Calculated properties

crystal	system	method	remark	result
a-SiO₂ with a surface OH coverage of 4.1 per nm²	reaction O-H* + MoF6 → O-MoF5* + HF at a full inhibitor layer of acetylacetone (enol) (bound by Hacac → C5H7O2* + H*; 0.7 per nm²), 1.45 nm² supercell, gas pressure 10 Pa	transition-state theory on r2SCAN+rVV10	not checked against measurements; one patch of a glass that a learned potential made; the slab has a lower form; with estimated vibrations	Arrhenius activation energy of the reaction from the adsorbed state (400 °C) 0.65 eV; log10 of the prefactor of the reaction from the adsorbed state in s⁻¹ (400 °C) 12.4; log10 of the rate constant of the reaction from the adsorbed state in s⁻¹ (400 °C) 7.5; log10 of the reverse rate constant in s⁻¹ (400 °C) 8.9; Arrhenius activation energy of desorption of the gaseous product (400 °C) 0.33 eV; log10 of the prefactor of desorption of the gaseous product in s⁻¹ (400 °C) 15.1
a-Si₃N₄ slab terminated by NH₂ (4.3 nm⁻²) and NH (4.3 nm⁻²)	reaction N-H* + HfCp(NMe2)3 → N-Hf(C5H5)(NMe2)2* + HNMe2 (HfCp(NMe2)3 = (cyclopentadienyl)tris(dimethylamido)hafnium) at a full inhibitor layer of CF3COOH (bound by CF3COOH + NH2* → C2O2F3* + NH3; 3.4 per nm²), less one molecule per cell,, 1.16 nm² supercell, gas pressure 10 Pa	transition-state theory on optB88-vdW//r2SCAN+rVV10	not checked against measurements; an unconfirmed saddle; its edge-sharing tetrahedra may be unusually reactive; one patch of a glass that a learned potential made; the slab has a lower form; with estimated vibrations	Arrhenius activation energy of the reaction from the adsorbed state (250 °C) 1.61 eV; log10 of the rate constant of the reaction from the adsorbed state in s⁻¹ (250 °C) -6.6; log10 of the reverse rate constant in s⁻¹ (250 °C) 11.3; log10 of the reaction probability per collision (250 °C) -14.2